Formula, Space group, Functional, Theoretical minimum direct band gap [eV], Median optical transition energy [eV]
CuNbS₃, R-3, evGW0@r2SCAN, 0.606, 1.534